gaseous YH(NHMe)2 (name: hydridobis(methylamido)yttrium) was studied in ωB97M-V//ωB97X-D3(BJ), where its change in the cation's energy on relaxing from the neutral's geometry equals -0.65 eV. Within PBE0-D3(BJ)//ωB97X-D3(BJ), the reaction C2H3Cl(g) + e⁻ → CH2CCl(g) + H⁻(g) (parent molecule: chloroethylene) (remark: not checked against measurements) is found to have a thermochemical threshold energy at 0 K of 3.86 eV. An O atom (bonded to C, and to Ru of the surface; one of 3 alike) of intact adsorbed dicobalt hexacarbonyl tert-butylacetylene on bare RuAl(110) (coverage 1.00 per nm²) was studied in r2SCAN ΔSCF on r2SCAN+rVV10 geometries (remark: not checked against measurements; at best metastable, as a reacted form is lower), where its core-level O 1s binding-energy shift (relative to O bonded to C in gaseous CCTBA, after adding the adsorbate-free surface's work function) equals -3.99 eV, its initial-state part of the O 1s shift (relative to O bonded to C in gaseous CCTBA, after adding the adsorbate-free surface's work function) equals -0.96 eV and its final-state (screening) part of the O 1s shift (relative to O bonded to C in gaseous CCTBA, after adding the adsorbate-free surface's work function) equals -3.03 eV. The reaction Ru(PhEt)(Et-chd·H)* + H2 → RuH(PhEt)(Et-chd·H)* + H* (with that H on an atom that held the fragment) on a-Al2O3 (OH coverage 7.2 nm⁻²) after O-H(surf) + Ru(PhEt)(Et-chd)(g) → O-Ru(PhEt)(Et-chd·H)(surf) (1.11 nm² cell, gas at 10 Pa) was studied in transition-state theory on ωB97M-V//r2SCAN+rVV10 (remark: not checked against measurements; a lower path may exist; one patch of a glass that a learned potential made; the adsorbed and transition states count from slightly different forms of the surface; the reference surface relaxed to a lower form; the slab has a lower form; the surface rearranged as it relaxed; with estimated vibrations), where its log10 of the rate constant of the reaction from the adsorbed state in s⁻¹ (250 °C) equals 3.5. Within LAK, L10 PtZn (r2SCAN structure) is found to have a product ρλ of resistivity and mean free path (constant mean free path, along a) of 12.7 ×10⁻¹⁶ Ω m², a product ρλ of resistivity and mean free path (constant mean free path, along c) of 8.07 ×10⁻¹⁶ Ω m² and a product ρλ of resistivity and mean free path (constant mean free path, from the conductivity's mean over directions) of 10.7 ×10⁻¹⁶ Ω m². Within r2SCAN on HSE06 geometries, Mg on Ga's site next to a vacancy of O in β-Ga2O3 (C2/m) (charge 0, spin 1/2, on the O site with 3 Ga at a mean 1.91 Å and the Ga site with 6 O at a mean 2.00 Å, about C1 symmetry, nucleus: O with 3 Ga at 1.88 to 2.04 Å and 1 Mg at 2.11 Å, 4.26 Å from the atom with the most spin) (remark: this charge is never the stable one; in a test radical the isotropic part was over 25% off the all-electron value) is found to have an isotropic ¹⁷O hyperfine coupling a of -16.4 MHz and an axial ¹⁷O hyperfine coupling b (A∥ = a + 2b) of -1.72 MHz. The reaction Si-O + HF → Si-F + H-O of one molecule with one Si-O bond in glassy Si4O5N2 (at one 1.61 Å bond picked as typical, with the attacked Si bonded to 2 O and 2 N, and the leaving O to 2 Si at an angle of 167° to the bond, in the product) was studied in r2SCAN+rVV10 (remark: a learned potential made the glass), where its Bader charge of the attacked Si equals 3.19 e, its Bader charge of the leaving O equals -1.51 e, its Bader charge of the molecule's F equals -0.86 e and its Bader charge of the transferred H equals 0.67 e. N on O's site in amorphous InGaZnO4 (cooled at 3 K/ps) (at an O site originally bonded to Ga at 1.85 Å, Zn at 2.03 Å, Zn at 2.07 Å, Zn at 2.09 Å, Fermi level at the conduction band minimum, against ½N2 and ½O2) was studied in HSE06 (relaxed in HSE06) (remark: a learned potential made the glass; not checked against measurements, and a related check on crystals missed; one site in one model), where its formation energy (charge -1) equals 3.57 eV. Within LAK ΔSCF on r2SCAN geometries, an In atom (with a share of the trapped electrons; neighbours O at 2.08, 2.14, 2.17 and 2.50 Å; nearest metal Ga at 2.55 Å; 2.19 Å from the defect) at an O vacancy (charge 0; the missing O was bonded to 1 In and 2 Ga; nearest metals Ga at 1.6 Å, In at 2.2 Å, Ga at 3.1 Å, Ga at 3.7 Å and In at 3.8 Å) in amorphous In-Ga mixed oxide with a molar In-to-Ga ratio of 1:1 (remark: not checked against measurements; a learned potential made the glass) is found to have a core-level In 3d binding-energy shift (relative to its element's mean in the defect-free film) of -0.51 eV. Within LDA, a bilayer of GaSe-type Ga2SSe (Se-Ga-Ga-S from the bottom) on H-MoTe2 in AbA CaaC stacking (sites lettered from the bottom, anions in capitals, strained to a common lattice) (remark: not checked against measurements) is found to have a valence band maximum relative to the vacuum above of -5.356 eV and a conduction band minimum relative to the vacuum above of -4.307 eV. Within r2SCAN+rVV10, tetragonal (P42/nmc) HfO2 with Ta on 12.5% of the cation sites and compensating vacancies on 3.12% of the cation sites (stress-free, one quasi-random Hf27Ta4O64 cell) (remark: the tetragonal cell is distorted, and is tetragonal only on average) is found to have a mean Bader charge of Ta of 3.04 e, a mean Bader charge of Hf of 2.74 e and a mean Bader charge of O of -1.34 e. gaseous Mo(PF3)2⁺ (sextet, cation of: bis(trifluorophosphine)molybdenum) was studied in r2SCAN-D4//ωB97X-D3(BJ) (remark: the doublet is spin-contaminated, so the true gap may differ much; a ground state's spin is unsure), where its electronic energy of the doublet relative to the sextet equals 0.53 eV. Within CCSD(T)//ωB97X-D3(BJ), the gas-phase dissociation RuMeCl3 → RuCl3 + CH3 (remark: not checked against measurements; some of this molecule's thresholds have a large triples correction; a ground state's spin is unsure) is found to have a bond dissociation energy at 0 K of 2.06 eV. Within optB88-vdW//rev-vdW-DF2, the decomposition of adsorbed TaI3 to adsorbed TaI2 and adsorbed I on the nitrogen-terminated (10-11) face of ε-TaN (remark: this method puts whole depositions too far uphill) is found to have a reaction energy (each species adsorbed separately) of -0.18 eV. Within optB88-vdW//r2SCAN+rVV10, the reaction Hf(OiPr)4 → Hf(OiPr)3* + OiPr* (Hf(OiPr)4 = tetraisopropoxohafnium) on clean Ru(0001) surface (1.57 nm² cell) (remark: not checked against measurements) is found to have a reaction energy (from the separated reactants to the adsorbed products, with the surface annealed) of -2.84 eV. The reaction Ru(dmpd)2 → C14H21Ru* + H* (by C-H scission; Ru(dmpd)2 = bis(2,4-dimethylpentadienyl)ruthenium) on clean Mo(110) surface (1.12 nm² cell, gas at 10 Pa) was studied in transition-state theory on rev-vdW-DF2//r2SCAN+rVV10 (remark: this method missed its lab check on sticking probabilities; the adsorbed molecule has a nearly broken bond), where its Arrhenius activation energy of the reaction from the adsorbed state (250 °C) equals 0.19 eV and its log10 of the rate constant of the reaction from the adsorbed state in s⁻¹ (250 °C) equals 11.5.